DFT results

β′-Mg9Si5, substitutional As impurity at the Si site (AsSi) (site 1 of 3), 1 in every 10 substituted
functional: WC
electronic DOS in a window of about ±0.4 eV centered on the Fermi energy: 0.219 states/eV per atom

Sr3Ta2O7 [I4/mmm], neutral B at an interstitial site (B_i), periodic cell with 24 atoms
functional: r2SCAN
electronic DOS in a window of about ±0.4 eV centered on the Fermi energy: 0.099 states/eV per atom

Y8PSe4S3 [R-3m], neutral Y vacancy (next to 3 S and 3 Se), 32-atom cell
functional: HSE06
electronic DOS in a window of about ±0.4 eV centered on the Fermi energy: 0.297 states/eV per atom

Hf2Ti4In3 [C2/m], neutral Hf on the Ti site (HfTi) (next to 1 Hf, 6 In and 5 Ti), periodic cell with 27 atoms
functional: r2SCAN
electronic DOS in a window of about ±0.4 eV centered on the Fermi energy: 0.857 states/eV per atom

body-centered cubic Nb
functional: r2SCAN
electronic DOS in a window of about ±0.4 eV centered on the Fermi energy: 1.400 states/eV per atom

Ca3ZrTa3N8 [R-3m], neutral Ca vacancy, 30-atom cell
functional: r2SCAN+SOC
electronic DOS in a window of about ±0.4 eV centered on the Fermi energy: 0.010 states/eV per atom

FeCo3Ni8 [P-31m]
functional: WC
electronic DOS in a window of about ±0.4 eV centered on the Fermi energy: 1.152 states/eV per atom
DOS spin polarization near E_F: -61.99 %
maximum local spin moment: 2.732 Bohr magnetons

Cd6SSe5 [Cmmm]
functional: LAK
remark: doubtful: the average over energy may be far from the value at the Fermi level itself, and can even change the other way
electronic DOS in a window of about ±0.4 eV centered on the Fermi energy: 0.110 states/eV per atom

V2S [P4/nmm], neutral S vacancy, 24-atom cell
functional: rVV10
electronic DOS in a window of about ±0.4 eV centered on the Fermi energy: 0.815 states/eV per atom

TaNb5As2P4 [Cm]
functional: r2SCAN+D3(BJ)
electronic DOS in a window of about ±0.4 eV centered on the Fermi energy: 0.213 states/eV per atom

Mo4C3Si [Pmm2], In substituting for Si, 1 in 4
functional: r2SCAN
electronic DOS in a window of about ±0.4 eV centered on the Fermi energy: 0.385 states/eV per atom

Zr2AuAl2 [C2/m], Pd substituting for Au, 8.33% Pd
functional: mBEEF
electronic DOS in a window of about ±0.4 eV centered on the Fermi energy: 0.613 states/eV per atom

Ca2LaAl9 [R-3m]
functional: vdW-DF3-opt2
electronic DOS in a window of about ±0.4 eV centered on the Fermi energy: 0.442 states/eV per atom

CaZn2Sn2 [P4/nmm], neutral Sn on the Ca site (SnCa), periodic cell with 30 atoms
functional: PBEsol
electronic DOS in a window of about ±0.4 eV centered on the Fermi energy: 0.274 states/eV per atom

YNbN2 [P6_3/mmc], substitutional vanadium impurity at the Nb site, 1 in every 8 substituted
functional: PBEsol
electronic DOS in a window of about ±0.4 eV centered on the Fermi energy: 0.045 states/eV per atom

Sc4IrBi2 [C2/c], Cu substituting for Ir, 1 in 4
functional: BEEF-vdW
electronic DOS in a window of about ±0.4 eV centered on the Fermi energy: 0.727 states/eV per atom